Calculated properties

We ran r²SCAN on a Ga atom (bonded to 4 O; 3.37 Å from the defect) at interstitial H (charge -1; as a hydroxyl; nearest metals Ga at 2.4 Å, Zn at 2.5 Å, Zn at 2.7 Å, Ga at 3.2 Å and Ga at 3.2 Å) in a-Ga-Zn-O (cation ratio Ga:Zn = 2:1) (remark: such values missed their lab check; a learned potential made the glass; metals trap two of the electrons) and found that its nuclear quadrupole coupling constant C_Q of ⁷¹Ga is 9.8 MHz and its asymmetry η_Q of the quadrupole coupling tensor is 0.51.
When a Ga atom (bonded to 4 O; 3.21 Å from the defect) at interstitial H (charge -1; as H on metal; nearest metals Ga at 1.6 Å, Zn at 2.7 Å, Ga at 3.1 Å, Ga at 3.2 Å and Zn at 3.3 Å) in amorphous mixed oxide of indium, gallium and zinc in the atomic proportions 1:4:1 is calculated with HSE06 on r2SCAN geometries (remark: such values missed their lab check; a learned potential made the glass; usually not the lowest form at this charge), the nuclear quadrupole coupling constant C_Q of ⁷¹Ga is -9.4 MHz.
When a Ga atom (bonded to 4 O at 1.86 to 1.90 Å) in amorphous mixed oxide of indium, gallium and zinc in the atomic proportions 2:3:1 (pristine, quenched model 3) is calculated with r²SCAN (remark: such values missed their lab check; a learned potential made the glass), the nuclear quadrupole coupling constant C_Q of ⁷¹Ga is -11.7 MHz and the asymmetry η_Q of the quadrupole coupling tensor is 0.78.
We ran HSE06 on r2SCAN geometries on a Ga atom (bonded to 4 O; 3.71 Å from the defect) at an O vacancy holding one H (charge +1; as H on metal; the missing O was bonded to 3 Ga; nearest metals Ga at 1.8 Å, Ga at 2.1 Å, Ga at 2.9 Å, Ga at 3.1 Å and Ga at 3.7 Å) in a-Ga-Zn-O (cation ratio Ga:Zn = 5:1) (remark: such values missed their lab check; a learned potential made the glass; includes a lasting rearrangement of the glass) and found that its nuclear quadrupole coupling constant C_Q of ⁷¹Ga is -9.3 MHz.
We ran HSE06 on r2SCAN geometries on a Ga atom (bonded to 4 O at 1.81 to 1.90 Å) in a-Ga-Zn-O (cation ratio Ga:Zn = 1:1) (pristine, quenched model 6) (remark: such values missed their lab check; a learned potential made the glass) and found that its nuclear quadrupole coupling constant C_Q of ⁷¹Ga is -15.6 MHz.
We ran LAK on r2SCAN geometries on a Ga atom (bonded to 5 O; 3.83 Å from the defect) at an O vacancy (charge +2; the missing O was bonded to 2 In, 1 Ga and 1 Zn; nearest metals Ga at 2.1 Å, In at 2.3 Å, Zn at 2.6 Å, In at 3.1 Å and Zn at 3.3 Å) in amorphous mixed oxide of indium, gallium and zinc in the atomic proportions 1:2:1 (remark: such values missed their lab check; a learned potential made the glass) and found that its nuclear quadrupole coupling constant C_Q of ⁷¹Ga is 11.2 MHz.
We ran LAK on r2SCAN geometries on a Ga atom (with a share of the trapped electrons; neighbours O at 1.84, 1.89 and 2.00 Å; nearest metal Ga at 2.47 Å; 1.57 Å from the defect) at an O vacancy (charge 0; the missing O was bonded to 2 Ga; nearest metals Ga at 1.6 Å, Ga at 1.7 Å, Ga at 2.6 Å, In at 3.3 Å and In at 3.5 Å) in amorphous In-Ga oxide (In:Ga = 1:2) (remark: such values missed their lab check; a learned potential made the glass) and found that its nuclear quadrupole coupling constant C_Q of ⁷¹Ga is 32.2 MHz and its asymmetry η_Q of the quadrupole coupling tensor is 0.59.
We ran r²SCAN on a Ga atom (bonded to 4 O at 1.81 to 1.89 Å) (the higher in coupling of 2 such) in amorphous In-Ga oxide (In:Ga = 1:5) (defect-free, quenched sample 3) (remark: such values missed their lab check; a learned potential made the glass) and found that its nuclear quadrupole coupling constant C_Q of ⁷¹Ga is -17.5 MHz and its asymmetry η_Q of the quadrupole coupling tensor is 0.45.